The Ag-Li pair (Ag(Zn)–Li(i)) in ZnO (charge 0, Cs symmetry, local vibrational mode: the 3rd highest of 6, in a phonon gap) was studied in r²SCAN (remark: its lab check passed, but had no case like this), where its wave number within the harmonic approximation equals 367 cm⁻¹. Within r²SCAN+rVV10, the band of the bend of OH bonded to Ga and In (mixed with the bend of OH bonded to two Zn; the 3rd highest in wavenumber of 4 such; one mode per cell) at the reacting site before the step O-H* + WF6 → O-WF5* + HF on amorphous InGaZnO4 with a surface OH density of 6.9 nm⁻² (cell area 1.2 nm²) (remark: such values missed their lab check in r2SCAN+rVV10; one small patch, and a learned potential made the glass) is found to have a wave number (harmonic) of 800 cm⁻¹ and an ω_harm (D in place of H) of 589 cm⁻¹. Within PBEsol, the band of the bend of SiH bonded to three Si (4 modes per cell) at the reacting site after the step AsH3(g) → AsH2* + H* (at two bonded surface atoms (bare Ge and bare Ge)) on otherwise H-terminated Si(110) (cell area 1.3 nm²) (remark: the product may have lower forms) is found to have a harmonic band position averaged over modes with intensities as weights of 591 cm⁻¹. Within r²SCAN, the C-C pair (C(Si)–C(Si)) in 3C-SiC in F-43m, #216 (3C polytype, charge +2, Cs symmetry, local vibrational mode: the 6th highest of 6, mostly of atoms other than the defect's C and C, in a phonon gap) (remark: its lab check passed, but had no case like this; the structure may be metastable in r2SCAN) is found to have a wave number within the harmonic approximation of 682 cm⁻¹.